r2SCAN+rVV10 gives tetragonal (P42/nmc) ZrO2 with Ce on 6.25% of the cation sites (clamped to the polar phase's (111) plane at -2% biaxial strain, in its own lowest orientation, one quasi-random Zr30Ce2O64 cell) a volume per cation site of 33.75 Å³ and a mean in-plane stress (positive if tensile) of -3.3 GPa. r2SCAN+rVV10 predicts that HfO2 in the polar orthorhombic Pca2_1 phase ((101) layer, 0% biaxial strain, lowest polarization-inversion path found with no constraint on the path, 32 formula units) has a volume per cation site (at the transition state) of 32.95 Å³ and a calculated band gap (at the transition state) of 5.03 eV. r2SCAN+rVV10 gives h-BN-like AlN with 50% Cr substitution on the cation sublattice, layers constrained to be planar (zero stress, one Al24Cr24N48 special quasirandom structure (SQS)) a volume per cation site of 20.36 Å³, a c/a ratio of 1.222 and a net spin moment of the cell (from a start with parallel spins) of 72 μB. r2SCAN+rVV10 predicts that Sn-substituted ZrO2 with the tetragonal P42/nmc structure and an Sn cation fraction of 18.8% (zero stress, one Zr26Sn6O64 special quasirandom structure (SQS)) has a volume per cation site of 34.01 Å³.